Simulation summary

When the band of the antisymmetric C-H stretch of CH3 bonded to N (the lower in wavenumber of 2 such; 2 modes per cell) at the reacting site after the step O-H* + SiMe2(NMe2)2 → O-SiMe2(NMe2)* + HNMe2 on hydroxylated α-Al₂O₃(0001) surface with 15.3 bridging OH groups per nm² (computational cell 1.4 nm² in area) is calculated with r2SCAN+rVV10 (remark: such values missed their lab check in r2SCAN+rVV10; the product may have lower forms), the harmonic wavenumber of the band's lowest mode is 2988 cm-1 and the harmonic wavenumber of the band's highest mode is 3001 cm-1.

When the reaction Cu(iPr-amd)* → Cu(CH3CH(CH2)NC(CH3)NCH(CH3)CH3)* + H* on Al-terminated θ-CuAl2(001) precovered with 6.6 CH3 per nm² (1.83 nm² cell, iPr-amd: N,N'-diisopropylacetamidinate) is calculated with optB88-vdW//rev-vdW-DF2 (remark: the same calculation in rev-vdW-DF2 missed its lab check on clean surfaces' barriers; the surface itself rearranges; the layer rearranges into a higher form than its reference, and a lower one may exist), the activation barrier from the adsorbed reactant is 1.92 eV, the energy of the transition state relative to the gas-phase reactant is -1.57 eV and the energy of the transition state less that on the clean surface, both relative to the gas is 1.35 eV.

When the band of the Si-O stretch of OH bonded to Hf and Si (mixed with the motion of the slab's own bonds; one mode per cell) at the reacting site after the step O-H* + HfBr4 → O-HfBr3* + HBr on low-cristobalite SiO₂(101) (single-silanol coverage: 4.9 nm⁻²) (computational cell 1.6 nm² in area) is calculated with r2SCAN+rVV10 (remark: such values missed their lab check in r2SCAN+rVV10; the product may have lower forms; less sure, as it couples to atoms that were held), the harmonic wavenumber is 825 cm-1 and the harmonic wavenumber with D in place of H is 808 cm-1.

We ran PBE0-D3(BJ) on the gas-phase reaction HfF4 + H2S → HfF3(SH) + HF (remark: not checked against measurements; the saddle lies below the separated products; the barrier from the reactants' complex may be much higher) and found that its activation enthalpy at 298 K (one step, from separated reactants) is 41.7 kJ/mol and its activation entropy at 298 K and 1 bar (one step, from separated reactants) is -133 J/(mol K).

We ran r2SCAN+rVV10 on EtSH adsorbed on hydroxylated monoclinic HfO2(-111), with 2.3 terminal OH, 2.3 bridging OH and 2.3 H2O per nm² (coverage 0.76 per nm², intact) and found that its shortest bond from adsorbate S to surface Hf is 2.87 Å.

We ran a mean-field microkinetic model on r2SCAN+rVV10//rev-vdW-DF2 (worse than guessing on published processes) on thermal ALD Ru on Ru(0001), pulse sequence RuF₅ → CH₃CH₂I → H₂ (doses: 10 Pa for 2 s then 100 Pa for 10 s then 100 Pa for 10 s, with 5 s purges) (remark: this model missed its lab check; self-limited growth; the outcome rests on a by-product's vapour pressure, which is very unsure) and found that its net Ru growth per cycle (200 °C) is 3.1 atoms/nm².

When interstitial Co in wurtzite CdS in P63mc is calculated with DD-RSH-CAM, the distance from the Co atom to its nearest neighbour, S (charge +2) is 2.33 Å and the distance from the Co atom to its nearest neighbour, S (charge +1) is 2.36 Å.

When an isolated pair of neutral Mn and I atoms (lowest electronic state found, classical scattering by the repulsive part of the potential, by centre-of-mass energy) is calculated with scalar-relativistic ωB97M-V (remark: not checked against measurements), the momentum-transfer cross section (at 100 eV) is 4.64 Å², the momentum-transfer cross section (at 300 eV) is 2.86 Å², the momentum-transfer cross section (at 1000 eV) is 1.50 Å² and the momentum-transfer cross section (at 3000 eV) is 0.788 Å².

When gaseous AlF3(thf) (name: trifluoro(tetrahydrofuran)aluminium) is calculated with ωB97M-V without VV10//ωB97X-D3(BJ), the dipole moment is 7.27 D.

When the krypton–rhenium neutral-atom pair in isolation (lowest state found, a positive value means Re is the positive end of the dipole) is calculated with scalar-relativistic r2SCAN, the dipole moment (0.35 Å apart) is -2.23 D, the dipole moment (0.4 Å apart) is -0.73 D, the dipole moment (0.45 Å apart) is -0.10 D, the dipole moment (0.5 Å apart) is -3.19 D, the dipole moment (0.6 Å apart) is -2.90 D and the dipole moment (0.7 Å apart) is -2.38 D.

We ran r2SCAN+rVV10 on the reaction Zr* + 4 F* + 2 Hacac(g) → Zr vacancy + ZrF2(acac)2(g) + 2 HF(g) at a top Zr atom (originally bonded to already come out onto the surface, 6.4 Å from its site, and has 6 F) on F-terminated m-ZrO₂(1̄11) (18.0 F nm⁻²) (with surface reconstruction, 1.33 nm² surface cell) (remark: this method missed its lab check on which materials etch; the surface has many rebuilt forms, and lower ones may exist; the surface is metastable, as it has a lower form) and found that its overall reaction energy per atom removed is 2.10 eV.

When a Ga atom (bonded to 4 O; to 5 O without the defect; 2.09 Å from the defect) at an O vacancy holding two H (charge +2; as one H on metal and a hydroxyl; the missing O was bonded to 1 In and 2 Ga; nearest metals Ga at 1.9 Å, Ga at 2.1 Å, In at 2.3 Å, Zn at 2.9 Å and Zn at 3.1 Å) in amorphous InGaZnO4 is calculated with HSE06 on r2SCAN geometries (remark: such values missed their lab check; a learned potential made the glass; includes a lasting rearrangement of the glass), the quadrupole coupling C_Q of ⁷¹Ga is 20.5 MHz.

When an ordered monolayer of the amine C18H39N (R-NH2 → RNH2*, R = octadecyl) on pristine Cu(100) (5.26 molecules/nm², 2 per cell) is calculated with optB88-vdW on rev-vdW-DF2 geometries (remark: not checked against measurements; not every molecule is bonded to the surface), the reaction energy per molecule (from the uncoated surface and the gas, negative if favourable) is -2.77 eV.

When the gas-phase dissociation Ta(NEtMe)2⁺ (rearranged) → Ta(NEtMe)⁺ (rearranged) + NEtMe is calculated with ωB97M-V//ωB97X-D3(BJ) (remark: not checked against measurements; a ground state's spin is unsure), the dissociation energy at 0 K is 4.90 eV.

We ran LAK + defect scattering theory on an Al vacancy in Al₂Ti in Cmmm, no. 65 (the Al 2d position (a < b)) (remark: not checked against measurements) and found that its residual resistivity in the dilute limit (averaged over directions) is 13.3 μΩ cm per at.%.

When the gas-phase dissociative electron attachment e⁻ + AlH3(NH3) → AlH3⁻ + NH3 is calculated with r2SCAN-D4//ωB97X-D3(BJ) (remark: not checked against measurements), the thermochemical threshold energy at 0 K is 0.62 eV.

We ran rev-vdW-DF2 on the reaction Rh(CH₂CHCH₂)(CO)₂* + O* → Rh(CO)₂* + CH₂CHCH₂O* on the Rh(111) surface (remark: this method missed its lab check; the saddle is only one stage's, and another may be higher; DFT didn't follow the whole path) and found that its activation barrier from the separately adsorbed reactants is 1.66 eV.

We ran B2GP-PLYP-D3(BJ)//ωB97X-D3(BJ) on the gas-phase dissociative electron attachment e⁻ + Hf(OEt)3 → Hf(OEt)2 + OEt⁻ (remark: not checked against measurements) and found that its thermochemical threshold energy at 0 K is 3.29 eV.

When the gas-phase reaction WBr6 + H2O → WBr5(OH) + HBr is calculated with transition-state theory on CCSD(T)//PBE0-D3(BJ) (remark: not checked against measurements; the barrier from the reactants' complex may be much higher), the log10 of the rate per molecule in s⁻¹ under 100 Pa of the co-reactant (200 °C) is -5.9, the log10 of the rate per molecule in s⁻¹ under 100 Pa of the co-reactant (300 °C) is -4.3 and the log10 of the rate per molecule in s⁻¹ under 100 Pa of the co-reactant (400 °C) is -3.2.

We ran HSE06-D3(BJ)//r2SCAN+rVV10 on the etch step CH3F(g) → CH3 (on 1 O) + F (on 2 In) (CH3F breaking its C-F bond) on bare bixbyite In2O3(111) (1.78 nm² cell) (remark: not checked against measurements) and found that its adsorption energy before reaction (negative if bound) is -0.57 eV and its reaction energy (from the separated reactants to the product) is -2.04 eV.

When isolated Ni atom on defective free-standing ML 1T-PtS₂ (one V_S, upper S sublayer) is calculated with r2SCAN+rVV10 (remark: not checked against measurements; assumes that the spin changes freely), the barrier to pass through the sheet from where it lands (from above) is 2.33 eV and the barrier to pass through the sheet from where it lands (from below) is 1.30 eV.

We ran scalar-relativistic MP2 on the cadmium–cesium neutral-atom pair in isolation (zero of energy at infinitely separated atoms, lowest electronic state obtained) (remark: not checked against measurements) and found that its interaction energy (1.6 Å apart) is 29.31 eV, its interaction energy (1.8 Å apart) is 15.33 eV, its interaction energy (2 Å apart) is 8.493 eV, its interaction energy (2.2 Å apart) is 4.954 eV, its interaction energy (2.4 Å apart) is 3.007 eV and its interaction energy (2.6 Å apart) is 1.866 eV.

We ran r2SCAN on Ru hopping between interstitial positions in cobalt disilicide (CoSi₂) in Fm3̄m, no. 225 and found that its Bader charge of Ru (in the lowest state) is -0.80 e, its magnetic moment of Ru (in the lowest state) is 0.0 μB, its relaxation volume (in the lowest state) is 8.7 Å³, its shortest Ru-Si distance (in the lowest state) is 2.44 Å and its shortest Ru-Co distance (in the lowest state) is 2.63 Å.

We ran r2SCAN on an H atom (neighbours Zn at 1.66 Å (which has 3 O), Zn at 1.80 Å (4 O); nearest O at 2.38 and 2.61 Å) at interstitial H (charge 0; as H on metal; nearest metals Zn at 1.7 Å, Zn at 1.8 Å, Zn at 2.5 Å, Zn at 3.1 Å and In at 3.3 Å) in a-InZnO (In:Zn = 1:2) (remark: a learned potential made the glass; the structure isn't a minimum in HSE06; this form is never the stable one in HSE06) and found that its isotropic ¹H hyperfine coupling is 311 MHz, its principal ¹H hyperfine value (smallest in size) is 310 MHz, its principal ¹H hyperfine value (middle in size) is 311 MHz and its principal ¹H hyperfine value (largest in size) is 313 MHz.